Computed values

Formula	Symmetry	Functional	Result
rhombohedral Ti₃TaS₈	#166	r2SCAN+rVV10	principal EFG component Vzz at the Ti site -2.38 ×10²¹ V/m²; asymmetry parameter of the electric field gradient at Ti 0.47; unsigned quadrupole coupling constant (QCC) of Ti 14.2 MHz; highest zero-field quadrupole resonance frequency of the Ti nuclei 2.97 MHz; principal EFG component Vzz at the Ta site -11.0 ×10²¹ V/m²; asymmetry parameter of the electric field gradient at Ta 0.01
Ca8PtIn2	C2/m	DFT (r2SCAN)	principal EFG component Vzz at the In site -8.72 ×10²¹ V/m²; asymmetry parameter of the electric field gradient at In 0.41; unsigned quadrupole coupling constant (QCC) of In 163 MHz; highest zero-field quadrupole resonance frequency of the In nuclei 26.7 MHz
trigonal ZnCoMnF₆	#163	r2SCAN+U	principal EFG component Vzz at the Zn site 1.49 ×10²¹ V/m²; asymmetry parameter of the electric field gradient at Zn 0.00; unsigned quadrupole coupling constant (QCC) of Zn 4.41 MHz; highest zero-field quadrupole resonance frequency of the Zn nuclei 1.32 MHz; principal EFG component Vzz at the Co site 9.70 ×10²¹ V/m²; asymmetry parameter of the electric field gradient at Co 0.00
rhombohedral Na₂SrHgBr₆	#146	r2SCAN+rVV10	principal EFG component Vzz at the Sr site 1.06 ×10²¹ V/m²; asymmetry parameter of the electric field gradient at Sr 0.00; unsigned quadrupole coupling constant (QCC) of Sr 7.81 MHz; highest zero-field quadrupole resonance frequency of the Sr nuclei 1.30 MHz
hexagonal ordered Zr₀.₅Ti₀.₅As	#187	DFT (r2SCAN)	principal EFG component Vzz at the Zr site -2.78 ×10²¹ V/m²; asymmetry parameter of the electric field gradient at Zr 0.00; unsigned quadrupole coupling constant (QCC) of Zr 11.8 MHz; highest zero-field quadrupole resonance frequency of the Zr nuclei 3.55 MHz; principal EFG component Vzz at the Ti site -2.01 ×10²¹ V/m²; asymmetry parameter of the electric field gradient at Ti 0.00
BaAl2	C2/m	DFT (r2SCAN)	principal EFG component Vzz at the Ba site 9.33 ×10²¹ V/m²; asymmetry parameter of the electric field gradient at Ba 0.07; unsigned quadrupole coupling constant (QCC) of Ba 53.2 MHz; highest zero-field quadrupole resonance frequency of the Ba nuclei 26.6 MHz
Cu3TiO4	Pnnm	r2SCAN+U	principal EFG component Vzz at the Ti site -2.66 ×10²¹ V/m²; asymmetry parameter of the electric field gradient at Ti 0.45; unsigned quadrupole coupling constant (QCC) of Ti 15.9 MHz; highest zero-field quadrupole resonance frequency of the Ti nuclei 3.33 MHz
orthorhombic NbRhP	#62	DFT (r2SCAN)	principal EFG component Vzz at the Nb site -4.44 ×10²¹ V/m²; asymmetry parameter of the electric field gradient at Nb 0.22; unsigned quadrupole coupling constant (QCC) of Nb 34.4 MHz; highest zero-field quadrupole resonance frequency of the Nb nuclei 5.70 MHz; principal EFG component Vzz at the Rh site 1.82 ×10²¹ V/m²; asymmetry parameter of the electric field gradient at Rh 0.17